Relaxed structures from a DFT study of Nb at the coincidence interface of Ru(0001) with Ta-terminated WC-type TaN(0001)

They can include metastable forms and reference structures, such as a clean host or a free molecule. Learned potentials proposed many of the starting structures, and made any amorphous part.

A periodic cell (N39NbRu95Ta52), relaxed in r2SCAN with the first 42 atoms held:
187
Lattice="10.8172 0 0 -5.4086 9.368 0 -5.4086 3.1227 23.8692" pbc="T T T"
Ru -0.046 1.542 0.071
Ru 8.016 1.461 0.108
Ru 2.66 1.69 0.108
Ru -1.348 3.868 0.1
Ru 1.404 4 0.096
Ru -2.651 6.147 0.096
Ru -0.004 6.244 0.089
Ru 5.537 6.213 0.108
Ru 2.725 6.268 0.1
Ru -4.056 8.632 0.071
Ru -1.39 8.596 0.1
Ru 1.235 8.585 0.096
Ru 4.089 8.559 0.071
Ru 5.303 1.584 0.248
Ru 6.787 3.802 0.248
Ru 4.124 3.978 0.248
N 0.848 2.87 20.222
N -6.237 6.509 20.219
N -3.352 7.193 20.222
N 2.492 8.669 20.222
N -5.413 9.367 20.196
N -2.526 10.082 20.219
N -7.475 11.509 20.219
N 3.747 3.616 20.254
N -4.156 4.309 20.254
N -1.231 5.017 20.259
N 1.672 5.795 20.259
N -0.453 7.92 20.259
N 0.396 10.807 20.254
Ta 5.404 3.121 21.706
Ta -2.441 3.787 21.707
Ta 0.52 4.522 21.709
Ta 3.342 5.363 21.707
Ta -4.619 5.99 21.709
Ta -1.757 6.651 21.709
Ta 1.225 7.559 21.709
Ta -6.657 8.221 21.673
Ta -3.798 8.862 21.673
Ta -0.914 9.583 21.707
Ta -8.734 10.367 21.709
Ta -5.783 11.017 21.673
Ta -2.886 11.743 21.709
Ru -1.388 2.308 2.25
Ru -0.012 4.679 2.223
Ru -1.366 7.03 2.223
Ru 1.35 7.029 2.217
Ru 4.092 7.022 2.249
Ru -5.417 9.367 2.235
Ru 6.744 2.3 2.32
Ru 1.312 2.35 2.263
Ru 4.012 2.369 2.321
Ru -2.699 4.664 2.273
Ru 2.708 4.705 2.266
Ru 5.44 4.704 2.319
Ru -4.045 7.051 2.258
Ru 2.702 9.336 2.258
Ru -2.732 9.41 2.251
Ru -0.032 9.367 2.27
Ru 1.335 3.905 4.348
Ru -0.017 6.252 4.333
Ru 8.095 1.541 4.371
Ru -0.016 1.56 4.362
Ru 2.672 1.573 4.384
Ru 5.386 1.56 4.409
Ru -1.364 3.894 4.381
Ru 4.047 3.916 4.407
Ru 6.753 3.888 4.399
Ru -2.705 6.256 4.354
Ru 2.702 6.253 4.363
Ru 5.411 6.261 4.381
Ru -4.065 8.599 4.37
Ru -1.373 8.593 4.363
Ru 1.339 8.58 4.36
Ru 4.05 8.579 4.368
Ru -1.382 2.319 6.516
Ru 4.033 2.342 6.546
Ru 6.756 2.347 6.549
Ru 1.311 2.352 6.546
Ru -2.738 4.709 6.506
Ru -0.017 4.691 6.49
Ru 2.678 4.675 6.523
Ru 5.391 4.693 6.543
Ru -4.065 7.045 6.534
Ru -1.37 7.044 6.505
Ru 1.347 7.018 6.498
Ru 4.053 7.023 6.535
Ru -5.424 9.371 6.531
Ru -2.724 9.388 6.534
Ru -0.004 9.371 6.524
Ru 2.697 9.356 6.536
Ru 1.303 3.896 8.63
Ru 2.709 6.215 8.618
Ru -2.715 6.318 8.638
Ru -0.02 6.271 8.583
Ru -1.36 8.636 8.617
Ru 1.364 8.556 8.62
Ru -0.028 1.535 8.666
Ru 8.062 1.496 8.672
Ru 2.651 1.591 8.672
Ru 5.4 1.57 8.665
Nb -1.413 3.875 8.674
Ru 4.022 3.902 8.664
Ru 6.703 3.908 8.671
Ru 5.423 6.258 8.666
Ru -4.074 8.62 8.657
Ru 4.058 8.573 8.656
Ru 1.355 6.902 10.671
Ru -1.281 7.131 10.688
Ru 1.208 2.402 10.832
Ru 4.071 2.362 10.817
Ru 6.708 2.392 10.832
Ru 2.631 4.609 10.78
Ru 5.341 4.644 10.816
Ru -0.197 4.746 10.754
Ru -2.865 4.814 10.832
Ru 4.07 6.956 10.813
Ru -3.985 7.117 10.824
Ru 2.69 9.227 10.823
Ru -5.437 9.369 10.848
Ru 0.073 9.378 10.759
Ru -2.687 9.45 10.814
Ru -1.462 2.294 10.864
Ta 2.538 2.359 13.071
Ta 5.426 3.12 13.095
Ta -2.389 3.78 13.071
Ta 0.551 4.519 13.092
Ta 3.35 5.362 13.075
Ta -4.608 5.993 13.074
Ta -1.733 6.636 13.089
Ta 1.228 7.558 13.08
Ta -6.652 8.22 13.093
Ta -3.788 8.857 13.095
Ta -0.903 9.572 13.073
Ta 2.103 10.362 13.075
Ta -5.76 11.013 13.106
N 3.758 3.61 14.531
N -4.142 4.307 14.531
N -1.207 5.016 14.54
N 1.681 5.796 14.535
N -0.441 7.913 14.532
N 0.408 10.805 14.533
N -2.052 2.141 14.568
N 0.862 2.869 14.568
N 4.585 6.508 14.563
N -3.344 7.187 14.56
N 2.503 8.671 14.561
N -5.403 9.363 14.583
N -2.515 10.072 14.562
Ta 2.506 2.403 15.957
Ta 5.414 3.119 15.954
Ta -2.484 3.83 15.955
Ta 0.431 4.564 15.959
Ta 3.338 5.292 15.955
Ta -4.569 5.994 15.956
Ta -1.66 6.712 15.955
Ta 1.246 7.45 15.954
Ta -6.655 8.168 15.964
Ta -3.742 8.877 15.964
Ta -0.839 9.602 15.954
Ta 2.078 10.326 15.957
Ta -5.814 11.046 15.967
N 0.843 2.887 17.395
N 3.75 3.607 17.393
N -4.154 4.315 17.393
N -1.24 5.037 17.395
N 1.668 5.771 17.395
N -6.237 6.481 17.392
N -3.323 7.192 17.392
N -0.421 7.921 17.394
N 2.487 8.647 17.393
N -5.407 9.364 17.391
N -2.494 10.087 17.392
N 0.41 10.806 17.394
N -7.489 11.526 17.393
Ta 5.408 3.12 18.833
Ta -2.49 3.834 18.83
Ta 0.424 4.566 18.835
Ta 3.33 5.292 18.829
Ta -4.574 5.996 18.827
Ta -1.665 6.713 18.834
Ta 1.239 7.449 18.834
Ta -6.661 8.168 18.816
Ta -3.746 8.88 18.816
Ta -0.843 9.603 18.829
Ta -8.745 10.326 18.827
Ta -5.821 11.048 18.817
Ta -2.909 11.774 18.827

A periodic cell (N39NbRu95Ta52), relaxed in r2SCAN with the first 42 atoms held:
187
Lattice="10.8172 0 0 -5.4086 9.368 0 -5.4086 3.1227 23.8692" pbc="T T T"
Ru -0.046 1.542 0.071
Ru 8.016 1.461 0.108
Ru 2.66 1.69 0.108
Ru -1.348 3.868 0.1
Ru 1.404 4 0.096
Ru -2.651 6.147 0.096
Ru -0.004 6.244 0.089
Ru 5.537 6.213 0.108
Ru 2.725 6.268 0.1
Ru -4.056 8.632 0.071
Ru -1.39 8.596 0.1
Ru 1.235 8.585 0.096
Ru 4.089 8.559 0.071
Ru 5.303 1.584 0.248
Ru 6.787 3.802 0.248
Ru 4.124 3.978 0.248
N 0.848 2.87 20.222
N -6.237 6.509 20.219
N -3.352 7.193 20.222
N 2.492 8.669 20.222
N -5.413 9.367 20.196
N -2.526 10.082 20.219
N -7.475 11.509 20.219
N 3.747 3.616 20.254
N -4.156 4.309 20.254
N -1.231 5.017 20.259
N 1.672 5.795 20.259
N -0.453 7.92 20.259
N 0.396 10.807 20.254
Ta 5.404 3.121 21.706
Ta -2.441 3.787 21.707
Ta 0.52 4.522 21.709
Ta 3.342 5.363 21.707
Ta -4.619 5.99 21.709
Ta -1.757 6.651 21.709
Ta 1.225 7.559 21.709
Ta -6.657 8.221 21.673
Ta -3.798 8.862 21.673
Ta -0.914 9.583 21.707
Ta -8.734 10.367 21.709
Ta -5.783 11.017 21.673
Ta -2.886 11.743 21.709
Ru -1.382 2.303 2.246
Ru -0.005 4.679 2.223
Ru -1.358 7.028 2.223
Ru 1.353 7.024 2.223
Ru 4.099 7.022 2.246
Ru -5.413 9.366 2.237
Ru -2.728 9.408 2.246
Ru 1.318 2.348 2.259
Ru 6.751 2.297 2.321
Ru 4.018 2.368 2.321
Ru -2.696 4.663 2.27
Ru 2.712 4.702 2.27
Ru 5.447 4.699 2.322
Ru -4.039 7.047 2.259
Ru 2.71 9.337 2.26
Ru -0.027 9.366 2.269
Ru 8.111 1.539 4.381
Ru -0.014 1.555 4.37
Ru 2.683 1.569 4.38
Ru 5.395 1.555 4.409
Ru -1.363 3.89 4.352
Ru 1.352 3.908 4.353
Ru 4.056 3.913 4.41
Ru 6.767 3.893 4.41
Ru -2.702 6.238 4.352
Ru -0.003 6.243 4.358
Ru 2.715 6.242 4.351
Ru 5.423 6.256 4.381
Ru -4.058 8.598 4.369
Ru -1.361 8.597 4.351
Ru 1.342 8.583 4.352
Ru 4.063 8.578 4.37
Ru -1.369 2.33 6.528
Ru 1.336 2.338 6.537
Ru 4.047 2.338 6.547
Ru 6.765 2.334 6.547
Ru -2.703 4.696 6.531
Ru -0.016 4.653 6.479
Ru 2.69 4.679 6.531
Ru 5.409 4.691 6.546
Ru -4.052 7.038 6.536
Ru 1.383 7.027 6.479
Ru 4.071 7.017 6.529
Ru -1.371 7.051 6.48
Ru -5.411 9.367 6.536
Ru -2.708 9.384 6.53
Ru 0.007 9.358 6.531
Ru 2.711 9.354 6.536
Ru -1.409 3.862 8.637
Ru 1.327 3.872 8.628
Nb 0 6.243 8.595
Ru 2.765 6.215 8.638
Ru -2.72 6.279 8.627
Ru 1.388 8.58 8.627
Ru -1.359 8.653 8.639
Ru 8.109 1.522 8.665
Ru -0.032 1.554 8.661
Ru 2.672 1.579 8.666
Ru 5.418 1.557 8.665
Ru 4.047 3.892 8.664
Ru 6.755 3.913 8.664
Ru 5.442 6.26 8.665
Ru -4.047 8.615 8.66
Ru 4.075 8.562 8.66
Ru -0.142 4.725 10.716
Ru 1.388 6.881 10.717
Ru -1.246 7.123 10.716
Ru -1.442 2.321 10.822
Ru 4.099 2.348 10.817
Ru 1.244 2.385 10.826
Ru 6.731 2.375 10.817
Ru 2.662 4.598 10.776
Ru 5.391 4.641 10.816
Ru -2.757 4.761 10.776
Ru 4.119 6.957 10.823
Ru -3.965 7.094 10.825
Ru 2.718 9.251 10.827
Ru -5.41 9.366 10.839
Ru 0.093 9.37 10.779
Ru -2.679 9.453 10.825
Ta 2.524 2.365 13.076
Ta 5.406 3.122 13.095
Ta -2.434 3.789 13.079
Ta 0.538 4.528 13.085
Ta 3.336 5.367 13.078
Ta -4.628 5.995 13.075
Ta -1.763 6.633 13.085
Ta 1.21 7.571 13.086
Ta -6.663 8.224 13.094
Ta -3.8 8.855 13.094
Ta -0.915 9.577 13.079
Ta 2.091 10.372 13.075
Ta -5.777 11.019 13.094
N 3.747 3.615 14.533
N -4.157 4.31 14.533
N -1.226 5.022 14.535
N 1.665 5.797 14.536
N -0.452 7.914 14.536
N 0.396 10.807 14.534
N -2.061 2.144 14.564
N 0.852 2.868 14.563
N 4.574 6.513 14.564
N -3.357 7.191 14.563
N 2.491 8.674 14.563
N -5.413 9.367 14.582
N -2.527 10.074 14.564
Ta 2.496 2.405 15.957
Ta 5.404 3.121 15.956
Ta -2.493 3.833 15.956
Ta 0.421 4.567 15.956
Ta 3.328 5.294 15.956
Ta -4.579 5.998 15.958
Ta -1.67 6.714 15.956
Ta 1.236 7.451 15.956
Ta -6.665 8.171 15.964
Ta -3.752 8.88 15.964
Ta -0.848 9.605 15.956
Ta 2.07 10.329 15.958
Ta -5.823 11.048 15.964
N 0.836 2.889 17.393
N 3.743 3.609 17.394
N -4.16 4.316 17.394
N -1.246 5.038 17.395
N 1.66 5.772 17.395
N -6.244 6.483 17.392
N -3.33 7.194 17.393
N -0.428 7.922 17.395
N 2.481 8.649 17.393
N -5.413 9.367 17.391
N -2.501 10.089 17.392
N 0.404 10.807 17.394
N -7.495 11.528 17.392
Ta 5.404 3.121 18.834
Ta -2.493 3.835 18.83
Ta 0.421 4.567 18.834
Ta 3.326 5.293 18.83
Ta -4.577 5.997 18.827
Ta -1.669 6.714 18.834
Ta 1.235 7.45 18.834
Ta -6.664 8.169 18.816
Ta -3.75 8.882 18.816
Ta -0.846 9.604 18.83
Ta -8.748 10.327 18.827
Ta -5.824 11.049 18.816
Ta -2.913 11.775 18.827

A periodic cell (N39NbRu95Ta52), relaxed in r2SCAN with the first 42 atoms held:
187
Lattice="10.8172 0 0 -5.4086 9.368 0 -5.4086 3.1227 23.8692" pbc="T T T"
Ru -0.046 1.542 0.071
Ru 8.016 1.461 0.108
Ru 2.66 1.69 0.108
Ru -1.348 3.868 0.1
Ru 1.404 4 0.096
Ru -2.651 6.147 0.096
Ru -0.004 6.244 0.089
Ru 5.537 6.213 0.108
Ru 2.725 6.268 0.1
Ru -4.056 8.632 0.071
Ru -1.39 8.596 0.1
Ru 1.235 8.585 0.096
Ru 4.089 8.559 0.071
Ru 5.303 1.584 0.248
Ru 6.787 3.802 0.248
Ru 4.124 3.978 0.248
N 0.848 2.87 20.222
N -6.237 6.509 20.219
N -3.352 7.193 20.222
N 2.492 8.669 20.222
N -5.413 9.367 20.196
N -2.526 10.082 20.219
N -7.475 11.509 20.219
N 3.747 3.616 20.254
N -4.156 4.309 20.254
N -1.231 5.017 20.259
N 1.672 5.795 20.259
N -0.453 7.92 20.259
N 0.396 10.807 20.254
Ta 5.404 3.121 21.706
Ta -2.441 3.787 21.707
Ta 0.52 4.522 21.709
Ta 3.342 5.363 21.707
Ta -4.619 5.99 21.709
Ta -1.757 6.651 21.709
Ta 1.225 7.559 21.709
Ta -6.657 8.221 21.673
Ta -3.798 8.862 21.673
Ta -0.914 9.583 21.707
Ta -8.734 10.367 21.709
Ta -5.783 11.017 21.673
Ta -2.886 11.743 21.709
Ru -1.39 2.307 2.246
Ru -0.013 4.679 2.217
Ru -1.369 7.031 2.218
Ru 1.346 7.029 2.219
Ru -5.42 9.369 2.235
Ru -2.735 9.411 2.247
Ru 6.741 2.299 2.319
Ru 1.31 2.352 2.258
Ru 4.009 2.37 2.317
Ru -2.703 4.665 2.265
Ru 2.703 4.705 2.268
Ru 5.437 4.703 2.319
Ru 4.087 7.023 2.252
Ru -4.048 7.05 2.259
Ru 2.7 9.339 2.26
Ru -0.036 9.367 2.267
Ru -0.022 6.246 4.337
Ru 8.096 1.546 4.375
Ru -0.027 1.565 4.362
Ru 2.669 1.573 4.379
Ru 5.378 1.56 4.404
Ru -1.371 3.896 4.357
Ru 1.326 3.91 4.356
Ru 4.04 3.917 4.404
Ru 6.751 3.895 4.402
Ru -2.714 6.249 4.354
Ru 2.693 6.252 4.363
Ru 5.405 6.259 4.379
Ru -4.071 8.601 4.365
Ru -1.38 8.595 4.361
Ru 1.332 8.58 4.354
Ru 4.045 8.583 4.369
Ru -1.389 2.338 6.523
Ru 1.311 2.347 6.534
Ru 4.027 2.346 6.549
Ru 6.739 2.342 6.54
Ru -2.732 4.697 6.515
Ru -0.044 4.675 6.498
Ru 2.677 4.67 6.512
Ru 5.376 4.684 6.53
Ru 1.333 7.029 6.487
Ru 4.041 7.027 6.532
Ru -4.072 7.056 6.518
Ru -1.382 7.051 6.493
Ru -5.419 9.378 6.512
Ru -2.733 9.39 6.536
Ru -0.012 9.373 6.524
Ru 2.679 9.36 6.522
Ru -0.044 6.245 8.548
Ru -0.053 1.558 8.649
Ru -1.427 3.894 8.622
Ru 1.281 3.9 8.618
Ru 2.672 6.207 8.607
Ru -2.733 6.29 8.608
Ru 5.429 6.253 8.628
Ru -1.367 8.637 8.615
Ru 1.357 8.561 8.622
Ru 4.058 8.606 8.628
Ru 8.078 1.532 8.652
Ru 2.65 1.594 8.665
Ru 5.39 1.565 8.666
Ru 4.018 3.915 8.679
Ru 6.724 3.914 8.653
Ru -4.087 8.623 8.664
Ru -1.318 7.11 10.649
Ru -0.154 4.736 10.682
Ru 1.281 6.902 10.666
Nb 4.037 6.955 10.708
Ru -1.465 2.331 10.811
Ru 1.206 2.399 10.823
Ru 4.071 2.368 10.814
Ru 6.703 2.369 10.825
Ru 2.607 4.576 10.814
Ru 5.393 4.629 10.837
Ru -2.801 4.769 10.76
Ru -3.969 7.112 10.843
Ru 2.678 9.275 10.808
Ru 0.068 9.357 10.765
Ru -2.696 9.454 10.808
Ru -5.407 9.404 10.85
Ta 2.526 2.352 13.074
Ta 5.414 3.111 13.105
Ta -2.419 3.791 13.067
Ta 0.533 4.526 13.083
Ta 3.369 5.337 13.11
Ta -4.616 5.98 13.083
Ta -1.725 6.637 13.075
Ta 1.266 7.564 13.07
Ta -6.628 8.223 13.146
Ta -3.782 8.854 13.102
Ta -0.901 9.57 13.074
Ta 2.106 10.369 13.081
Ta -5.767 11.025 13.095
N 3.756 3.605 14.544
N -4.145 4.301 14.538
N -1.209 5.015 14.53
N 1.683 5.794 14.534
N -0.431 7.91 14.521
N 0.409 10.8 14.539
N -2.05 2.145 14.564
N 0.863 2.866 14.563
N 4.594 6.504 14.588
N -3.336 7.183 14.56
N 2.512 8.674 14.57
N -5.393 9.369 14.589
N -2.514 10.069 14.566
Ta 2.506 2.401 15.959
Ta 5.415 3.115 15.962
Ta -2.482 3.83 15.954
Ta 0.433 4.564 15.954
Ta 3.339 5.29 15.967
Ta -4.564 5.992 15.964
Ta -1.656 6.711 15.95
Ta 1.249 7.448 15.954
Ta -6.651 8.167 15.977
Ta -3.737 8.876 15.968
Ta -0.835 9.599 15.954
Ta 2.081 10.326 15.96
Ta -5.812 11.048 15.966
N 0.843 2.888 17.393
N 3.75 3.605 17.398
N -4.152 4.313 17.396
N -1.238 5.037 17.393
N 1.667 5.77 17.396
N -6.235 6.481 17.4
N -3.319 7.191 17.394
N -0.419 7.919 17.393
N 2.488 8.647 17.396
N -5.403 9.366 17.394
N -2.492 10.086 17.393
N 0.412 10.803 17.396
N -7.487 11.527 17.393
Ta 5.409 3.119 18.835
Ta -2.489 3.834 18.83
Ta 0.424 4.566 18.835
Ta 3.33 5.291 18.833
Ta -4.572 5.996 18.83
Ta -1.664 6.713 18.833
Ta 1.239 7.449 18.834
Ta -6.66 8.168 18.82
Ta -3.745 8.88 18.817
Ta -0.842 9.602 18.83
Ta -8.744 10.326 18.828
Ta -5.82 11.049 18.817
Ta -2.909 11.774 18.828

A slab (N39NbRu95Ta52), relaxed in r2SCAN with the first 42 atoms held:
187
Lattice="10.8172 0 0 -5.4086 9.368 0 0 0 34.49" pbc="T T F"
N 2.883 0.714 13.628
N 8.751 2.142 13.628
N 0.848 2.871 13.631
N 4.58 6.51 13.628
N -3.352 7.194 13.631
N 2.492 8.67 13.631
N 5.404 9.367 13.605
N 5.805 1.44 13.663
N 3.747 3.616 13.663
N 6.661 4.31 13.663
N -1.231 5.018 13.668
N 1.672 5.795 13.668
N -0.453 7.921 13.668
Ta 4.495 0.215 15.116
Ta 7.492 1 15.118
Ta -0.374 1.65 15.082
Ta 2.523 2.375 15.118
Ta 5.404 3.122 15.115
Ta 8.376 3.787 15.116
Ta 0.52 4.523 15.118
Ta 3.342 5.363 15.116
Ta 6.198 5.991 15.118
Ta -1.757 6.651 15.118
Ta 1.225 7.56 15.118
Ta 4.16 8.221 15.082
Ta -3.798 8.863 15.082
Ru 4.09 2.314 17.349
Ru 6.762 2.387 17.349
Ru 5.362 4.665 17.349
Ru 2.726 0.024 17.378
Ru 1.235 2.34 17.374
Ru 9.427 2.351 17.378
Ru 2.607 4.584 17.386
Ru -2.748 4.813 17.386
Ru 4.06 6.991 17.378
Ru -4.005 7.124 17.374
Ru 0.128 9.337 17.386
Ru 2.757 9.27 17.374
Ru 5.404 9.367 17.368
Ru -0.106 4.707 17.526
Ru 1.378 6.925 17.526
Ru -1.285 7.102 17.526
Ta 4.573 0.239 6.505
Ta 7.483 0.96 6.504
Ta -0.42 1.682 6.5
Ta 2.493 2.402 6.504
Ta 5.404 3.122 6.507
Ta 8.317 3.843 6.505
Ta 0.412 4.564 6.506
Ta 3.324 5.283 6.505
Ta 6.237 6.003 6.504
Ta -1.667 6.724 6.506
Ta 1.243 7.445 6.506
Ta 4.156 8.165 6.5
Ta -3.747 8.886 6.5
N 10.813 -0.001 7.963
N 2.909 0.721 7.968
N 5.819 1.441 7.972
N 8.732 2.161 7.968
N 0.829 2.884 7.968
N 3.742 3.603 7.972
N 6.653 4.321 7.972
N -1.252 5.043 7.972
N 1.66 5.765 7.972
N 4.573 6.484 7.968
N -3.332 7.203 7.968
N -0.421 7.926 7.972
N 2.49 8.647 7.968
Ta 4.571 0.239 9.365
Ta 7.483 0.96 9.362
Ta -0.419 1.681 9.356
Ta 2.493 2.403 9.362
Ta 5.405 3.122 9.367
Ta 8.318 3.841 9.365
Ta 0.413 4.564 9.366
Ta 3.325 5.285 9.365
Ta 6.238 6.003 9.362
Ta -1.668 6.723 9.366
Ta 1.242 7.446 9.366
Ta 4.155 8.166 9.356
Ta -3.748 8.886 9.356
N 10.813 -0.001 10.786
N 2.908 0.721 10.797
N 5.816 1.44 10.806
N 8.732 2.16 10.797
N 0.832 2.886 10.798
N 3.742 3.606 10.806
N 6.655 4.32 10.806
N -1.249 5.042 10.807
N 1.66 5.768 10.807
N 4.574 6.484 10.797
N -3.33 7.2 10.798
N -0.423 7.924 10.807
N 2.486 8.648 10.798
Ta 4.564 0.237 12.241
Ta 7.479 0.96 12.236
Ta -0.416 1.681 12.221
Ta 2.495 2.406 12.236
Ta 5.404 3.122 12.245
Ta 8.323 3.837 12.241
Ta 0.42 4.567 12.245
Ta 3.326 5.293 12.241
Ta 6.24 6 12.236
Ta -1.669 6.717 12.245
Ta 1.237 7.45 12.246
Ta 4.154 8.169 12.221
Ta -3.75 8.883 12.221
Ru 1.351 0.782 19.502
Ru 4.093 0.775 19.526
Ru 6.781 0.801 19.532
Ru 9.457 0.782 19.499
Ru -0.029 3.122 19.549
Ru 2.704 3.092 19.546
Ru 5.403 3.125 19.514
Ru 8.09 3.162 19.526
Ru 4.026 5.43 19.527
Ru 6.725 5.476 19.535
Ru -2.7 7.829 19.548
Ru 2.712 7.788 19.547
Ru 5.402 7.802 19.502
Ru 1.34 5.42 19.599
Ru -1.393 5.492 19.597
Ru 0.034 7.822 19.598
Ru 2.702 0.01 21.644
Ru 8.118 0.001 21.64
Ru 1.343 2.332 21.64
Ru 4.057 2.337 21.64
Ru 6.758 2.348 21.639
Ru 9.449 2.34 21.639
Ru 5.398 4.682 21.645
Ru 4.06 7.018 21.638
Ru 6.751 7.033 21.642
Ru 5.404 9.365 21.619
Ru 5.416 0.013 21.651
Ru -0.018 4.677 21.681
Ru 2.707 4.663 21.653
Ru 8.088 4.687 21.656
Ru -1.358 7.039 21.681
Ru 1.357 7.018 21.675
Ru 1.351 0.777 23.792
Ru 4.046 0.779 23.797
Ru 6.76 0.782 23.8
Ru 9.461 0.78 23.792
Ru -0.005 3.123 23.795
Ru 2.698 3.119 23.821
Ru 5.401 3.13 23.788
Ru 8.107 3.128 23.804
Ru -1.362 5.464 23.814
Ru 1.344 5.457 23.799
Ru 4.054 5.459 23.796
Ru 6.751 5.467 23.814
Ru -2.714 7.812 23.81
Ru -0.006 7.81 23.806
Ru 2.703 7.81 23.796
Ru 5.403 7.808 23.798
Ru 5.402 0.001 25.93
Ru 6.753 2.343 25.928
Ru 9.457 2.34 25.93
Ru 8.105 4.682 25.948
Ru 1.347 7.026 25.933
Ru 4.053 7.026 25.93
Ru 6.754 7.027 25.947
Ru 2.699 9.367 25.934
Ru 5.402 9.367 25.93
Ru 2.697 0.008 25.96
Ru 1.348 2.343 25.953
Ru 4.05 2.345 25.952
Ru 0 4.679 25.964
Ru 2.699 4.68 25.954
Ru 5.397 4.679 25.959
Ru -1.36 7.028 25.952
Ru 1.318 0.724 28
Ru 4.08 0.723 28.002
Ru 6.739 0.789 27.975
Ru 9.473 0.788 27.973
Ru -0.073 3.128 27.999
Ru 5.468 3.128 28.002
Ru 8.105 3.125 27.994
Ru -1.341 5.455 28
Ru 1.31 5.516 28
Ru 4.09 5.514 28
Ru 6.737 5.452 28.004
Ru -2.708 7.831 28.001
Ru -0.005 7.806 27.992
Ru 2.7 7.789 27.972
Ru 5.408 7.804 27.993
Nb 2.7 3.124 28.096
